The (211) facet of AuBe (space group Pm-3m, cubic) was studied in DFT-PBE, where its work function equals 4.6 eV.
Within DFT-PBE, Heusler CuAuZn2 (space group Fm-3m, cubic) is found to have a D_calc of 11.04 g/cc, an energy relative to competing phases of 9 meV/atom, a cohesive energy of 2.34 eV atom⁻¹ and a density of states at the Fermi level of 0.25 per eV per atom.
Within r2SCAN+rVV10, Ga2Al3Ge3Te4 (space group R-3m, rhombohedral) is found to have a heat of formation of -0.3 eV atom⁻¹.
Within VASP (HSE06) and PyCCE, the NV⁻ center in 3C-SiC with 3% ¹³C and 0.58% ²⁹Si under (+1.2, +1.2, 0)% strain is found to have a C-13 Fermi contact constant A_FC at C1 of 50.4 MHz, a number of nuclear memory qubits per defect of 0.456 and an inhomogeneous dephasing time T_2* of 2.42 µs.
Mg2SCl2 (space group R-3m, rhombohedral) was studied in optB86b-vdW, where its volume equals 20 A^3/atom.
Within DFT-r2SCAN, Ba2ZnF6 (space group Cmce, orthorhombic) is found to have a volume of 15 A^3/atom.
La2MgGa2O7 (space group P-42_1m, tetragonal) was studied in DFT-r2SCAN, where its volume equals 14 A^3/atom.
Within r2SCAN+rVV10, Be(OH)2 (space group Aea2, orthorhombic) is found to have a net magnetization of 0.0 Bohr magnetons per atom.
CuAl2-type TiN2 was studied in DFT-PBE, where its heat of formation equals -0.7 eV atom⁻¹.
RhIrGa2 (space group Fm-3m, cubic) was studied in DFT-r2SCAN, where its heat of formation equals -0.6 eV atom⁻¹.
NaBa2H5 (space group Cccm, orthorhombic) was studied in DFT-HSE06, where its calculated E_g equals 3.9 eV.
PbZnF6 (space group R-3) was studied in G₀W₀@r2SCAN, where its calculated G₀W₀ gap equals 5.16 eV.
ε-NiIn (space group P6/mmm) was studied in DFT-r2SCAN, where its volume equals 17 A^3/atom.
Within r2SCAN+rVV10, Mg(NH2)2 (space group I-42d, tetragonal) is found to have a D_calc of 1.37 g/cc, an energy relative to competing phases of 17 meV/atom and a cohesive energy of 3.56 eV atom⁻¹. In experiments on Mg(NH2)2 (I41/acd), the density is 1.39 g/cm³ (298 K).
BeSiAs2 (space group Pmc2_1, orthorhombic) was studied in r2SCANh, where its calculated E_g equals 1.3 eV.
Al2H3F3 (space group P1, triclinic) was studied in DFT-r2SCAN, where its net magnetization equals 0.0 Bohr magnetons per atom.
Within DFT-r2SCAN, HfCdB (space group P-3m1, trigonal) is found to have a heat of formation of -0.6 eV atom⁻¹.
Within DFT-r2SCAN, K2SrTa2O7 (space group I4/mmm, tetragonal) is found to have a heat of formation of -3.0 eV atom⁻¹.
Pd(NO3)2 (space group P2_1/c, monoclinic) was studied in r2SCAN+rVV10, where its heat of formation equals -0.4 eV atom⁻¹. When Pd(NO3)2 (phase not stated) is measured, the formation enthalpy is -272 kJ/mol (298 K, anhydrous).
K2Zr3Se6 (space group C2/m, monoclinic) (non-spin-polarized) was studied in DFT-PBE, where its volume equals 28 A^3/atom.
Within r2SCAN (on a learned potential's structures, which DFT didn't relax again where its forces were small, with any size correction from that potential's own relaxations), Cd3(BO3)2 (space group Pnnm) is found to have a Cu interstitial migration barrier of 0.60 eV.
SrLaCuO4 (space group I4mm, tetragonal) was studied in DFT-r2SCAN, where its net magnetization equals 0.0 Bohr magnetons per atom.
Within an optimally tuned hybrid (PBE-based), InHf2SbO8 (space group C2/m, monoclinic) is found to have a tuned short-range Fock exchange fraction α of 26.4 % and a Wannier spread Ω of the orbital used for tuning of 1.06 Å².
KZnP (space group P6_3/mmc, hexagonal) was studied in DFT-r2SCAN, where its heat of formation equals -0.6 eV atom⁻¹.
Sr2SiSe4 (space group Pnma, orthorhombic) was studied in r2SCAN+rVV10, where its D_calc equals 3.93 g/cc, its energy relative to competing phases equals 40 meV/atom and its cohesive energy equals 4.37 eV atom⁻¹.
anti-CdI2-type Ta2C was studied in r2SCAN+rVV10, where its D_calc equals 15.09 g/cc, its energy relative to competing phases equals -124 meV/atom, its cohesive energy equals 8.84 eV atom⁻¹ and its density of states at the Fermi level equals 0.21 per eV per atom. Experiment gives it a density of 15.1 g/cm³ (298 K). Experiment gives Ta2C (hexagonal) a cohesive energy of 8.58 eV per atom (atomization energy from thermochemical data at 298 K).
La2Rh3Ga (space group R-3m, rhombohedral) was studied in r2SCAN+rVV10, where its volume equals 19 A^3/atom.
Within DFT-PBE, the (0001) facet of BaY2Au3Ge3 (space group P-3m1, trigonal) (alternative termination) (remark: perhaps lowered by a distortion) is found to have an E_surf of 0.7 J m⁻².
AcOsSi (space group P4/nmm, tetragonal) was studied in DFT-r2SCAN, where its D_calc equals 10.36 g/cc, its cohesive energy equals 6.05 eV atom⁻¹ and its density of states at the Fermi level equals 0.641 per eV per atom.
Within DFT-r2SCAN, La2RuZnPb (space group Pmc2_1, orthorhombic) is found to have a net magnetization of 0.0 Bohr magnetons per atom.
Rb2PoI6 (space group Fm-3m, cubic) was studied in DFT-HSE06, where its calculated E_g equals 2.1 eV.
YMgNi (space group Cmcm, orthorhombic) was studied in DFT-PBE, where its D_calc equals 4.43 g/cc, its energy relative to competing phases equals -6 meV/atom, its cohesive energy equals 3.81 eV atom⁻¹ and its density of states at the Fermi level equals 0.69 per eV per atom.